DFT results

Calculations on Tl2CeI4Br2 (space group C2/m) with r2SCAN+rVV10 yield an average Bader charge of Tl of 0.69 e, an average Bader charge of Ce of 1.90 e, an average Bader charge of I of -0.52 e and an average Bader charge of Br of -0.60 e. Calculations on LaMgPt2Si2 (space group P-3m1) with DFT (r2SCAN) yield an average Bader charge of La of 1.65 e, an average Bader charge of Mg of 1.65 e, an average Bader charge of Pt of -1.85 e and an average Bader charge of Si of 0.20 e.